DFT results

## BaZnBO3F (space group P-6), under biaxial strain of +3% in the (11-20) plane
DFT-PBEsol results
strain-induced change in total energy: 9.550 meV per atom
mean in-plane stress σ∥ (positive = tensile): 3.617 GPa

## V2MoO8 (space group Cmm2), -2% biaxial strain in the (001) plane
DFT (LDA) results
remark: doubtful: it relaxed to a cell whose proportions differ from the given one's by over 8%
strain-induced change in total energy: 12.63 meV per atom
mean in-plane stress σ∥ (positive = tensile): -8.017 GPa

## InGa3P3Sb (space group R3m), under biaxial strain of +0.5% in the (0001) plane
DFT-PBEsol results
strain-induced change in total energy: 0.534 meV per atom
mean in-plane stress σ∥ (positive = tensile): 0.724 GPa

## Mg6TiO8 (space group Fm-3m), -0.75% axial strain in the [001] direction
DFT-r2SCAN results
strain-induced change in total energy: 0.386 meV per atom
σ_uniaxial (tensile > 0): -1.669 GPa

## Ba3Zr2PbO9 (space group P-3m1), under biaxial strain of -1.5% in the (0001) plane
DFT-PBEsol results
strain-induced change in total energy: 5.802 meV per atom
mean in-plane stress σ∥ (positive = tensile): -4.212 GPa

## MgZrIrIn (space group F-43m), under biaxial strain of +3% in the (001) plane
optB88-vdW results
strain-induced change in total energy: 9.872 meV per atom
mean in-plane stress σ∥ (positive = tensile): 3.024 GPa

## GeC (space group R-3m), (0001) biaxial strain, ε∥ = -1.5%, ε⊥ = 0
GFN1-xTB (tight binding) results
strain-induced change in total energy: 6.804 meV per atom
mean in-plane stress σ∥ (positive = tensile): -5.846 GPa

## AgNCO (space group Cmcm), (100) biaxial strain, ε∥ = +2%, ε⊥ = 0
DFT (LDA) results
remark: doubtful: it relaxed to a cell whose proportions differ from the given one's by over 8%
strain-induced change in total energy: 5.213 meV per atom
mean in-plane stress σ∥ (positive = tensile): 2.859 GPa

## MgSe (space group P42/mnm), under biaxial strain of +0.8% in the (100) plane
r²SCAN+D3(BJ) results
strain-induced change in total energy: -0.187 meV per atom
mean in-plane stress σ∥ (positive = tensile): -0.063 GPa

## SnSi7 (space group R3m), (0001) biaxial strain, ε∥ = -3%, ε⊥ = 0
MS0 results
strain-induced change in total energy: 30.38 meV per atom
mean in-plane stress σ∥ (positive = tensile): -7.645 GPa

## Ta5Rh (space group P4/mmm), -2% biaxial strain in the (001) plane
DFT-PBEsol results
remark: doubtful
strain-induced change in total energy: 13.00 meV per atom

## Na2Bi2O2SSe (space group P4mm), -1.5% uniaxial strain along [001]
PET-OMAD-S+D3(BJ) (machine-learned potential) results
strain-induced change in total energy: 0.990 meV per atom
σ_uniaxial (tensile > 0): -1.141 GPa

## ScAl5N6 (space group P-4m2), -1.6% biaxial strain in the (110) plane
PET-MAD-S 1.6 (machine-learned potential) results
strain-induced change in total energy: 4.664 meV per atom
mean in-plane stress σ∥ (positive = tensile): -4.411 GPa

## LiBiOSe (space group P4/nmm), -2.25% biaxial strain in the (001) plane, other dimensions held
AM05+SOC results
strain-induced change in total energy: 11.04 meV per atom
mean in-plane stress σ∥ (positive = tensile): -4.599 GPa

## GaAlBP3 (space group P3m1), +1.5% biaxial strain in the (0001) plane
DFT-r2SCAN results
strain-induced change in total energy: 5.087 meV per atom
mean in-plane stress σ∥ (positive = tensile): 3.063 GPa

## ZrS2 (space group R-3m), under biaxial strain of +1% in the (0001) plane
MACE-MPA-0+D3(BJ) (machine-learned potential) results
strain-induced change in total energy: 2.317 meV per atom
mean in-plane stress σ∥ (positive = tensile): 1.612 GPa

## LN-type ZnSnO3, under biaxial strain of +2% in the (11-20) plane
DFT-PBEsol results
strain-induced change in total energy: 7.657 meV per atom
mean in-plane stress σ∥ (positive = tensile): 5.296 GPa

## 10H-ZnS (space group P63mc), under biaxial strain of -2.4% in the (0001) plane
DFT-r2SCAN results
strain-induced change in total energy: 11.82 meV per atom
mean in-plane stress σ∥ (positive = tensile): -4.144 GPa

## Cd3Hg2S5 (space group R3m), -3% axial strain in the [0001] direction
MS0 results
strain-induced change in total energy: 5.128 meV per atom
σ_uniaxial (tensile > 0): -1.934 GPa

## CsRb2MgBr5 (space group Immm), under biaxial strain of -1.5% in the (100) plane
DFT (LDA) results
strain-induced change in total energy: 2.470 meV per atom
mean in-plane stress σ∥ (positive = tensile): -0.795 GPa

## Al4PAsSb2 (space group R3m), applied [1-100]–[11-20] shear of +1.2%
r²SCAN+rVV10 results
strain-induced change in total energy: 0.470 meV per atom
shear stress σs: 0.497 GPa

## α-B, uniaxial [11-20] strain of +2.25%, laterally clamped
MACE-MPA-0 (machine-learned potential) results
strain-induced change in total energy: 3.672 meV per atom
σ_uniaxial (tensile > 0): 7.061 GPa

## B4PAs2Sb (space group Pmm2), +1% biaxial strain in the (100) plane, other dimensions held
SCAN+rVV10 results
strain-induced change in total energy: 2.999 meV per atom
mean in-plane stress σ∥ (positive = tensile): 3.577 GPa

## SrHfV2O8 (space group C2/m), -0.75% axial strain in the [001] direction
vdW-DF2 results
strain-induced change in total energy: 0.282 meV per atom
σ_uniaxial (tensile > 0): -0.603 GPa

## Sc4La3BiO12 (space group P1), under biaxial strain of -1% in the (001) plane
DFT-PBEsol results
strain-induced change in total energy: 1.844 meV per atom
mean in-plane stress σ∥ (positive = tensile): -2.265 GPa

## In5GaP5As (space group P3m1), +1% biaxial strain in the (11-20) plane
DFT-PBEsol results
strain-induced change in total energy: 2.012 meV per atom
mean in-plane stress σ∥ (positive = tensile): 1.245 GPa

## NaAg2InCl6 (space group R3), under biaxial strain of -1.5% in the (0001) plane
DFT-PBEsol results
strain-induced change in total energy: 1.545 meV per atom
mean in-plane stress σ∥ (positive = tensile): -0.688 GPa

## LaPdGe2Si (space group I4mm), under biaxial strain of +1% in the (100) plane
DFT-r2SCAN results
remark: doubtful
strain-induced change in total energy: 0.951 meV per atom

## AgZnAsO4 (space group I-4), -0.75% biaxial strain in the (001) plane
MACE-MPA-0 (machine-learned potential) results
strain-induced change in total energy: 0.415 meV per atom
mean in-plane stress σ∥ (positive = tensile): -0.564 GPa

## TaIrGe (space group F-43m), under biaxial strain of -1% in the (110) plane
DFT-PBEsol results
strain-induced change in total energy: 3.975 meV per atom
mean in-plane stress σ∥ (positive = tensile): -3.671 GPa

## MgZnSSe (space group R3m), under biaxial strain of -1.6% in the (10-10) plane
optB86b-vdW+U results
strain-induced change in total energy: 3.628 meV per atom
mean in-plane stress σ∥ (positive = tensile): -1.529 GPa

## Al2Se2Te (space group I41md), -4.5% axial strain in the [100] direction
DFT-r2SCAN results
strain-induced change in total energy: 11.51 meV per atom
σ_uniaxial (tensile > 0): -2.885 GPa